Within mBEEF, Ca4TaNbN6 (space group C2) (remark: doubtful: this method may have relaxed the cell to another structure than the given one) is found to have a hole conductivity effective mass (directional harmonic mean) of 1.124 m₀.

Within MS2, AlPO2S2 (space group P1, no. 1) is found to have a hole conductivity effective mass (directional harmonic mean) of 1.510 m₀.

Within M11-L, Sr2Na2AsPO8 (space group Amm2, no. 38) (remark: doubtful) is found to have a hole conductivity effective mass (directional harmonic mean) of 3.678 m₀.

B5P4Sb (space group Imm2) was studied in GGA-PBEsol (remark: doubtful), where its hole conductivity effective mass (directional harmonic mean) equals 0.349 m₀.

Within SCAN+rVV10, ZrPt2S5Se (space group Cm, no. 8) is found to have a hole conductivity effective mass (directional harmonic mean) of 0.363 m₀.

Sr2BiSbO6 (space group R-3, no. 148) was studied in GGA-PBEsol, where its hole conductivity effective mass (directional harmonic mean) equals 1.187 m₀, its arithmetic mean of the Voigt and Reuss shear moduli equals 41.54 GPa, its Young's modulus (Voigt–Reuss–Hill average) equals 112.2 GPa, its C11 equals 220.1 GPa and its C12 equals 108.6 GPa.

Within r²SCAN, GePbS4 (space group I-4, no. 82) (remark: doubtful) is found to have a hole conductivity effective mass (directional harmonic mean) of 0.621 m₀.

Within mBEEF, NaAsS2 (space group R-3m) (remark: doubtful) is found to have a hole conductivity effective mass (directional harmonic mean) of 0.953 m₀.

Sr2PtO4 (space group Cmmm, no. 65) was studied in SG4, where its hole conductivity effective mass (directional harmonic mean) equals 1.429 m₀.

Within r²SCAN, Bi2ZrO5 (space group Cmc2_1, no. 36) is found to have a hole conductivity effective mass (directional harmonic mean) of 2.440 m₀, an arithmetic mean of the Voigt and Reuss shear moduli of 30.98 GPa, a Young's modulus (Voigt–Reuss–Hill average) of 69.71 GPa, an isotropic Poisson ratio (VRH) of 0.125 and a longitudinal wave velocity of the polycrystalline aggregate of 3.140 km s⁻¹.

Rb3AuI4 (space group Cmmm, no. 65) was studied in r²SCAN, where its hole conductivity effective mass (directional harmonic mean) equals 1.319 m₀.

Within r²SCAN, MgAlAsO (space group Pca2_1, no. 29) is found to have a hole conductivity effective mass (directional harmonic mean) of 0.960 m₀ and a max. Γ phonon freq. (computed cell) of 609.5 cm⁻¹.

Within GGA-PBEsol, K2SCl6 (space group Fm-3m, no. 225) is found to have a hole conductivity effective mass (directional harmonic mean) of 1.857 m₀, an arithmetic mean of the Voigt and Reuss shear moduli of 8.81 GPa, a Young's modulus (Voigt–Reuss–Hill average) of 22.31 GPa, a C11 of 24.62 GPa and a C12 of 11.60 GPa.

NaBa2CsCl6 (space group R3) was studied in BLYP (remark: doubtful), where its hole conductivity effective mass (directional harmonic mean) equals 5.234 m₀.

Within SCAN+rVV10, Pb4ZnSSe4 (space group R3m, no. 160) is found to have a hole conductivity effective mass (directional harmonic mean) of 0.629 m₀.

Within GGA-PBEsol, YHOSe (space group P21/m) (remark: doubtful) is found to have a hole conductivity effective mass (directional harmonic mean) of 0.794 m₀.